DFT results

DFT (LDA) gives In₄GaB₃Sb₈ (P3m1) a formation energy of 0.31 eV atom⁻¹.

DFT-r2SCAN gives a neutral interstitial N atom (Nᵢ) in CaCu₂Al₂ (P4/nmm) (30-atom simulation cell) a maximum host-atom displacement of 0.492 Å.

DFT-HSE06 gives Ti5Pd (Cmmm) a formation energy of -0.17 eV atom⁻¹.

HSE06+D3(BJ) gives Li substituting for Pt in 1T-PtS2 (P-3m1) (1 in 9) a calculated energy gap between occupied and unoccupied states of 0.000 eV.

MACE-MPA-0 (machine-learned potential) predicts that MgY₅Sc₄ (P4/mmm) has a V/N of 28.5 A^3/atom.

DFT-PBEsol predicts that In₇GaS₈ (Pm) (remark: doubtful: it relaxed to a cell whose proportions differ from the given one's by over 8%) has a formation energy of -0.55 eV atom⁻¹.

AM05 gives Ca-site La (La_{Ca}) in CaCuO₂ (P4/mmm) (1 out of 8) a mean density of states in a window of roughly ±0.4 eV centred on EF of 0.166 states/eV per atom.

v2-sregTM gives PdAgZn₂ (P4/mmm) a calculated band gap of 0.00 eV.